Calculated properties

Within r2SCAN+D3(BJ), the point defect As_Se (site 1 of 3) in trigonal SnHf₂Se₆ (P-3m1, #164) (1 in 24) (remark: doubtful) is found to have a M_tot per cell of 0.343 μB and a largest local magnetic moment (spin contribution) of 0.059 μB.
A two-dimensional structure of orthorhombic ordered Hf₀.₅Zr₀.₂₅Ti₀.₂₅NBr (Fmm2, #42) (2 layers) was studied in r2SCAN+D3(BJ) (remark: doubtful), where its conduction band minimum below the vacuum level equals 5.18 eV.
The (001) surface of B20 MnSi (P213) (4.5 Å film) was studied in r²SCAN, where its magnetic moment equals 1.28 μB per atom.
Within HSE06@PBE, the (11-20) surface of SnGeSeTe (R3m) (4.2 Å film) is found to have a conduction band minimum below the vacuum level of 3.70 eV.
monoclinic ordered In₀.₂₅Ga₀.₇₅Se (Cm, #8) was studied in r2SCAN+rVV10 (remark: doubtful: it includes the strain energy of another functional's geometry), where its formation enthalpy equals -0.65 eV atom⁻¹.
Within r²SCAN, a two-dimensional structure of ordered Sn₀.₅Ge₀.₅Te₀.₂₅Se₀.₇₅ (remark: doubtful) is found to have an IP of 4.09 eV.
Within GGA-PBEsol, orthorhombic NiHfSi₂(100) (Pmn2₁, #31) (5.8 Å film) (remark: doubtful: it includes the strain energy of another functional's geometry) is found to have a specific surface energy of 1.77 J/m2.
Within PET-OMat-S (machine-learned potential), Ga substituting for Si (site 2 of 3) in Ge7Si3 (Cm) (1 in 9) is found to have a substitutional energy of 0.22 eV.
Within PBE+D3(BJ), PbSn3O4 (Amm2) is found to have an atomic volume of 18.0 A^3/atom.
The neutral point defect V_S (site 3 of 3) in a sheet of Pt₂SnS₃Se₃ (27-atom cell) was studied in GGA-PBEsol (remark: doubtful), where its conduction band minimum below the vacuum level equals 4.55 eV.
A two-dimensional structure of rhombohedral GeBiSbS₄ (R3m, #160) (2 layers) was studied in rev-vdW-DF2 (remark: doubtful), where its IP equals 5.79 eV.
Within PET-OMat-S (machine-learned potential), a neutral C-on-W antisite (site 2 of 2) in WSiC2 (P3m1) (32-atom cell, from the pure elements) is found to have an energy of formation of 1.98 eV.
Experiment gives undoped GaN (hexagonal, P63mc) a band gap of 3.4 eV. Within GGA-PBEsol, P substituting for N in wurtzite GaN (P63mc) (1 in 18) is found to have a computed largest E_g near the Fermi energy of 1.458 eV and a computed E_gap (HOMO-LUMO) of 1.458 eV.
tetragonal WHfTe₈(100) (P422, #89) (6.6 Å film) was studied in GGA-PBE, where its vacuum work function equals 4.55 eV.
Within PBE+D3, rhombohedral ZnK₄P₂(11-20) (R-3m, #166) (8.5 Å film) is found to have a conduction band minimum below the vacuum level of 2.54 eV.
A two-dimensional structure of tetragonal ZrPbS₂F₂ (P4mm, #99) (2 layers) was studied in PBE+D3(BJ) (remark: doubtful), where its cleavage energy E_cl equals 1.05 J/m2.
Within MACE-MPA-0 (machine-learned potential), Nb5Sb4 (I4/m) is found to have a formation enthalpy of -0.33 eV atom⁻¹.
Within GGA-PBEsol, Nb2MoSi6 (C222) is found to have a near-Fermi-level density of states (DOS, window half-width ≈ 0.4 eV) of 0.325 states/eV per atom.
Within TPSS, Ca2AsP5 (Cm) is found to have a near-Fermi-level density of states (DOS, window half-width ≈ 0.4 eV) of 0.055 states/eV per atom.
β-Si₃N₄(0001) (5.8 Å film) was studied in HSE06@PBE, where its IP equals 7.07 eV.
A (0001)-oriented film of Sn₂Cr (about 10 Å thick, with Mo for the outermost Cr) was studied in GGA-PBEsol, where its vacuum work function equals 4.32 eV.
A neutral S interstitial in Hg2STe (P63mc) (32-atom cell) was studied in GGA-PBEsol, where its computed E_gap (HOMO-LUMO) equals 0.000 eV.
A (0001)-oriented film of SnMg₃ (about 13 Å thick) was studied in GGA-PBEsol, where its vacuum work function equals 3.65 eV.
The point defect Cu_Zn in schafarzikite-type ZnSb₂O₄ (1 in 4) was studied in GGA-PBE, where its a equals 8.802 Å, its lattice parameter c equals 6.028 Å, its mean distance between the dopant and its 6 nearest neighbours equals 2.158 Å and its ΔV_atom/V_atom equals 1.583 %.